DFT results

Formula & Theory & Remark & Static dielectric constant \\
\hline
boron silicon yttrium zinc oxide glass (Si/(B+Si+Y+Zn) = 0.18, Y/(B+Si+Y+Zn) = 0.18, Zn/(B+Si+Y+Zn) = 0.06) & r2SCAN & a learned potential made the glass & 6.74 \\